Simulation summary

Q: What does DFT (PBEsol) give for a Si-on-P substitution (SiP) in SnSrP2O8 (space group C2/m) (substitution level 1/6)?
A: The M_tot per cell is 1 Bohr magnetons and the maximum local spin moment is 0.399 Bohr magnetons.

Task: estimate the TASK result for a Bi-on-Se substitution (BiSe) in Cd3MgSe2Te2 (space group Amm2) (substitution level 1/8).
Answer: M_tot per cell 1 Bohr magnetons and maximum local spin moment 0.338 Bohr magnetons

Q: What does DFT (PBEsol) give for an Al-on-Co substitution (AlCo) (site 4 of 4) in Co2Fe2Mn (space group P3m1) (dopant: Al, 6.25%) (remark: doubtful: the cells may be in different spin or electronic states, so their differences needn't come from the stated change)?
A: The M_tot per cell is 13.49 Bohr magnetons and the maximum local spin moment is 1.533 Bohr magnetons.

Task: estimate the DFT (PBEsol) result for Sn substituting for Nb in NbPO5 (space group P4/nmm) (1 in 4).
Answer: M_tot per cell 0.927 Bohr magnetons and maximum local spin moment 0.309 Bohr magnetons

Task: estimate the r2SCAN meta-GGA result for neutral H at an interstitial site (H_i) in CoBa2Ge2O7 (space group P-421m) (supercell size: 24 atoms).
Answer: M_tot per cell 5 Bohr magnetons and maximum local spin moment 2.532 Bohr magnetons

Q: What does r2SCAN+rVV10 give for a Bi-on-Mg substitution (BiMg) in Cd3Mg2Se2Te3 (space group I-4m2) (substitution level 1/6)?
A: The M_tot per cell is 1 Bohr magnetons and the maximum local spin moment is 0.358 Bohr magnetons.

Task: estimate the DFT (PBEsol) result for a neutral Ge vacancy in Na2MnGeO4 (space group Pc) (32-atom cell).
Answer: M_tot per cell 16 Bohr magnetons and maximum local spin moment 2.993 Bohr magnetons

Q: What does vdW-DF give for a neutral O vacancy (Vac_O) (site 1 of 3) in V3O7 (space group Pmmn) (supercell size: 40 atoms)?
A: The M_tot per cell is 6 Bohr magnetons and the maximum local spin moment is 1.353 Bohr magnetons.

Q: What does DFT-LDA give for a neutral F vacancy (site 4 of 4) in Ge2OF4 (space group Cc) (28-atom cell) (remark: doubtful: the moment doesn't fit the electron count, so bands are partly filled on this k-mesh)?
A: The M_tot per cell is 0.500 Bohr magnetons and the maximum local spin moment is 0.227 Bohr magnetons.

Task: estimate the DFT (PBEsol) result for a neutral Gd vacancy (VGd) in ZnGdCsTe3 (space group Cmcm) (supercell size: 36 atoms) (remark: doubtful).
Answer: M_tot per cell 32.26 Bohr magnetons and maximum local spin moment 6.929 Bohr magnetons

Q: What does DFT (PBEsol) give for a substitutional B impurity at the Zn site (site 1 of 6) in AgZn3GaS5 (space group No. 1) (1 of 12 replaced) (remark: doubtful: the moment doesn't fit the electron count, so bands are partly filled on this k-mesh)?
A: The M_tot per cell is 0.889 Bohr magnetons and the maximum local spin moment is 0.190 Bohr magnetons.

Q: What does r2SCAN+D3(BJ) give for Rh substituting for Mo in 3R-MoS2 (space group R3m) (14.3% Rh)?
A: The M_tot per cell is 1.07 Bohr magnetons and the maximum local spin moment is 0.282 Bohr magnetons.

Q: What does r2SCAN meta-GGA give for a Np-on-U substitution (NpU) in α-UH2O4 (substitution level 1/8)?
A: The M_tot per cell is 1.001 Bohr magnetons and the maximum local spin moment is 1.133 Bohr magnetons.

Q: What does DFT-LDA give for a neutral P vacancy (VP) in AlNaPH (space group P63mc) (supercell size: 72 atoms) (remark: doubtful)?
A: The M_tot per cell is 0.500 Bohr magnetons and the maximum local spin moment is 0.113 Bohr magnetons.

Q: What does DFT (PBEsol) give for Cl substituting for Se (site 2 of 2) in Na2PdSe2 (space group Cmc21) (12.5% Cl) (remark: doubtful)?
A: The M_tot per cell is 0.333 Bohr magnetons and the maximum local spin moment is 0.075 Bohr magnetons.

Task: estimate the DFT (PBEsol) result for a neutral As vacancy (VAs) (next to 4 In) in AlIn3P2As2 (space group P3m1) (supercell size: 32 atoms) (remark: doubtful: the moment doesn't fit the electron count, so bands are partly filled on this k-mesh).
Answer: M_tot per cell 0.557 Bohr magnetons and maximum local spin moment 0.059 Bohr magnetons

Q: What does PBEsol+D3(BJ) give for a Ge-on-Sb substitution (GeSb) in Al3PAsSb (space group P3m1) ((0001) biaxial strain ε∥ = +2.4% (ordered-cell indexing), 1 of 4 sublattice sites) (remark: doubtful)?
A: The M_tot per cell is 0.000 Bohr magnetons and the maximum local spin moment is 0.000 Bohr magnetons.

Q: What does r2SCAN meta-GGA give for a neutral Mn vacancy (VMn) in FeCr3Mn2O8 (space group R-3m) (supercell size: 28 atoms)?
A: The M_tot per cell is 11 Bohr magnetons and the maximum local spin moment is 4.082 Bohr magnetons.

Q: What does HSE06 hybrid DFT give for an In-on-Cd substitution (InCd) (site 4 of 5) in ZnCd5STe5 (space group P3m1) (substitution level 1/15) (remark: doubtful)?
A: The M_tot per cell is 0.500 Bohr magnetons and the maximum local spin moment is 0.160 Bohr magnetons.

Task: estimate the mTASK result for a neutral Rb vacancy (VRb) in Mg2NaRbP2 (space group P4mm) (supercell size: 24 atoms).
Answer: M_tot per cell 0.998 Bohr magnetons and maximum local spin moment 0.077 Bohr magnetons

Q: What does r2SCAN meta-GGA give for a neutral O vacancy (VO) in hexagonal NiAgO2 (space group P63/mmc) (supercell size: 32 atoms)?
A: The M_tot per cell is 8 Bohr magnetons.

Task: estimate the r2SCAN meta-GGA result for a neutral In vacancy (VIn) in AlInCu2O4 (space group C2/m) (supercell size: 32 atoms).
Answer: M_tot per cell 3 Bohr magnetons and maximum local spin moment 0.346 Bohr magnetons

Q: What does DFT (PBEsol) give for a Rh-on-Pt substitution (RhPt) in tetragonal PtS (substitution level 1/16) (remark: doubtful: the moment doesn't fit the electron count, so bands are partly filled on this k-mesh)?
A: The M_tot per cell is 0.729 Bohr magnetons and the maximum local spin moment is 0.334 Bohr magnetons.

Q: What does HLE17 give for P substituting for O (1-fold site) in RbInW2O8 (space group P-3m1) (12.5% P)?
A: The M_tot per cell is 0.997 Bohr magnetons and the maximum local spin moment is 0.482 Bohr magnetons.

Task: estimate the r2SCAN+D3(BJ)-ATM result for a Te-on-I substitution (TeI) (5-fold site) in SnKFI2 (space group P21/m) (substitution level 1/12).
Answer: M_tot per cell 1 Bohr magnetons and maximum local spin moment 0.263 Bohr magnetons

Task: estimate the DFT (PBEsol) result for a Co-on-Ni substitution (CoNi) in CdI2-type NiO2 (substitution level 1/9).
Answer: M_tot per cell 1 Bohr magnetons and maximum local spin moment 0.697 Bohr magnetons

Task: estimate the M05-2X result for a N-on-O substitution (NO) (site 4 of 8) in Zn3Cd2Mg3O8 (space group Cm) (substitution level 1/16).
Answer: M_tot per cell 1 Bohr magnetons and maximum local spin moment 0.520 Bohr magnetons

Task: estimate the DD-RSH-CAM result for a neutral As vacancy in BaCa2As2O8 (space group R-3) (26-atom cell).
Answer: M_tot per cell 1 Bohr magnetons

Task: estimate the r2SCAN meta-GGA result for a neutral Te vacancy (VTe) (next to 2 Ba and 4 Sr) in SrBaTe2 (space group P4/mmm) (supercell size: 32 atoms).
Answer: M_tot per cell 0.003 Bohr magnetons and maximum local spin moment 0.000 Bohr magnetons

Task: estimate the DFT (PBEsol) result for a neutral O interstitial in LaNiO6At (space group P312) (27-atom cell) (remark: doubtful: the cell isn't fully relaxed).
Answer: M_tot per cell 1.56 Bohr magnetons and maximum local spin moment 0.103 Bohr magnetons

Task: estimate the DFT (PBEsol) result for a Re-on-Nb substitution (ReNb) in M-NbGdO4 (dopant: Re, 25%).
Answer: M_tot per cell 30 Bohr magnetons and maximum local spin moment 6.893 Bohr magnetons

Q: What does optPBE-vdW give for a Re-on-Cd substitution (ReCd) in CdAs2 (space group I4122) (substitution level 1/8) (remark: doubtful: the moment doesn't fit the electron count, so bands are partly filled on this k-mesh)?
A: The M_tot per cell is 0.851 Bohr magnetons and the maximum local spin moment is 0.491 Bohr magnetons.